- Ga3≡N• dangling bond near the Al2O3/GaN(0001) interface, 1.0 Å into the GaN from interface 2, the N face, (000-1), of GaN against Al2O3, total charge +1, reaction: among the atoms of N-H + H on an anion, a step that breaks N-H, O-H, Al-O, Al-O and Al-O and forms N-H, O-Al and O-H: HSE06 (remark: one path at one site in one model; not checked against measurements) energy of the final state relative to the neutral dangling bond alone, H2 in the gas and a hole at the valence edge of GaN -4.16 eV